Simulation summary

With r²SCAN, we obtain for CsCuAlF6 (space group C2) (on the lattice of CsAgAlF6) (remark: doubtful: two programs disagree under PBEsol) a mean distance from the Cu site to its 4 nearest neighbours of 1.970 Å.